When hexagonal iridium monoboride (IrB) (P63/mmc) is calculated with HSE06, the frequency of the lowest Γ-point optical mode (negative values denote imaginary frequencies) is 160.9 1/cm.
When trigonal copper iridium germanide (Cu3Ir4Ge2) (P-3m1) is calculated with MACE-MPA-0 (machine-learned potential) (remark: without LO-TO splitting), the highest Γ-point phonon frequency is 215 1/cm.
When hexagonal Hf4AsGeN2 (P-6m2) is calculated with r²SCAN, the bulk resistivity at room temperature is 25.8 uOhm cm.
We ran HSE06 on Ga2PSb (I-42d) and found that its maximum phonon frequency at Γ (simulation cell) is 359.8 1/cm.
When cubic Rb2SCl6 (Fm-3m) (uniaxial [111] strain of -0.5%) is calculated with HSE06, the theoretical smallest direct gap is 3.071 eV.
When rhombohedral TlLi2SbBr6 (R-3) is calculated with LDA, the reciprocal of the direction-averaged inverse hole effective mass is 0.466 m_0.
When tetragonal NbZn3Pt4 intermetallic (I4/mmm) is calculated with PET-OMat-S (machine-learned potential), the VRH shear modulus G is 48.49 GPa, the Hill Young's modulus EH is 133.7 GPa, the maximum phonon frequency at Γ (simulation cell) is 225.0 1/cm, the formation energy referenced to the P4/mmm phases of NbPt and ZnPt is 152.1 meV atom⁻¹, the Hill-averaged Poisson ratio is 0.378 and the aggregate compressional wave velocity VP is 4.132 km/s.
When hexagonal ruthenium silicide (Ru2Si) (P-62m) (in the unit cell of Co2Si) is calculated with PBEsol, the electronic DOS in a window of about ±0.2 eV centered on the Fermi energy is 0.560 states/eV per atom.
When tetragonal PtPd intermetallic (I41/amd) is calculated with HSE06, the electronic DOS in a window of about ±0.2 eV centered on the Fermi energy is 1.297 states/eV per atom and the average vF is 3.369 10⁵ m/s.
When monoclinic calcium magnesium nitride (Ca2MgN2) (C2/m) (biaxial ε∥ = -0.5%, (001) plane) is calculated with AM05, the strain energy Es is 0.451 meV atom⁻¹ and the mean in-plane stress (negative in compression) is -0.778 GPa.
We ran HSE06 on monoclinic Zn2SrCs2Se3S (Cm) (remark: doubtful: it includes the strain energy of another functional's geometry) and found that its formation energy referenced to the C2/m phases of Cs2SrZn2Se4 and Cs2SrZn2S4 is 8.332 meV atom⁻¹.
We ran PBEsol on monoclinic InSbTe3 (P21/m) and found that its volume per atom is 32.9 A^3/atom.
We ran PBEsol on orthorhombic ZrMn2Co2Cu intermetallic (Imm2) (remark: not the ground state) and found that its net magnetization is 0.57 μB per atom.
We ran r²SCAN on RuIr2Cu (P4/mmm) and found that its electronic DOS in a window of about ±0.2 eV centered on the Fermi energy is 0.767 states/eV per atom, its average vF is 5.089 10⁵ m/s, its Drude plasma energy ħω_p averaged over directions is 7.140 eV, its basal-plane Drude plasma energy ħω_p is 7.663 eV, its intraband plasma energy for polarisation parallel to the c axis is 5.958 eV and its ρ0λ averaged over transport directions is 5.748 10⁻¹⁶ Ω m².
We ran HSEsol on tetragonal potassium sodium gallium silicide (KNaGa2Si2) (P4mm) (in the unit cell of KNaAl2Si2) and found that its theoretical energy gap is 0.00 eV.
When monoclinic HgCd3STe3 (Pm) is calculated with HSE06, the Cd–neighbour distance averaged over the 4 closest atoms is 2.778 angstrom.
We ran HSE06 on trigonal Ga2B4As3Sb3 (P3m1) (biaxial ε∥ = +2%, (0001) plane) and found that its theoretical smallest direct gap is 0.698 eV, its strain energy Es is 10.40 meV atom⁻¹ and its mean in-plane stress (negative in compression) is 4.274 GPa.
We ran PBEsol on Li2BaCaAs2 (P-3m1) and found that its reciprocal of the direction-averaged inverse hole effective mass is 0.180 m_0, its VRH shear modulus G is 33.08 GPa, its Hill Young's modulus EH is 79.16 GPa, its elastic stiffness constant C11 is 94.37 GPa and its elastic stiffness constant C12 is 18.79 GPa.
When Mg3ZnO4 (C2/m) (+1.6% biaxial strain in the (010) plane, other dimensions held) is calculated with PBEsol, the strain energy Es is 5.257 meV atom⁻¹ and the mean in-plane stress (negative in compression) is 6.073 GPa.
We ran PBEsol on Mg2CdO3 (P-3m1) (+1.6% biaxial strain in the (10-10) plane) and found that its theoretical energy gap is 1.84 eV.
We ran SCAN+rVV10 on tetragonal ZrGa2Al intermetallic (I-4m2) and found that its E_f is -0.59 eV per atom.
We ran r²SCAN on V2NbSb (Ama2) and found that its theoretical energy gap is 0.00 eV.
When cubic ErNbAl4 intermetallic (F-43m) is calculated with HSE06, the volume per atom is 17.6 A^3/atom.
When ZnSbAs (P3m1) (on the lattice of HgSbAs) is calculated with PBEsol, the theoretical energy gap is 0.00 eV.
When Ba3P2S8 (R-3m) is calculated with PBEsol, the E_f is -1.30 eV per atom.
When cubic Zn2Sn intermetallic (Fm-3m) is calculated with WC, the E_f is 0.30 eV per atom.
We ran LDA on orthorhombic lead monoxide (PbO) (Pnma) (3 GPa) and found that its frequency of the lowest Γ-point optical mode (negative values denote imaginary frequencies) is 20.20 1/cm.
When tetragonal Sn2GeSi5 (P-42m) (uniaxial [110] strain of +3%) is calculated with rev-vdW-DF2, the theoretical energy gap is 0.00 eV.
When orthorhombic AlAgSeTe (I212121) is calculated with mTASK, the me* is 0.21 m_0.
When monoclinic silver metaborate (AgBO2) (C2/c) is calculated with HSE06 (remark: doubtful: it includes the strain energy of another functional's geometry), the E − E(C2/m) is -2.92 meV atom⁻¹.
When tetragonal LaNiBi2 intermetallic (P4/nmm) is calculated with TASK, the electronic DOS in a window of about ±0.2 eV centered on the Fermi energy is 0.628 states/eV per atom.
When cubic Hf4Au4InGa3 intermetallic (P-43m) is calculated with HSE12, the aggregate compressional wave velocity VP is 4.235 km/s, the polycrystalline transverse sound velocity is 2.290 km/s and the θD from elastic constants is 277.3 K.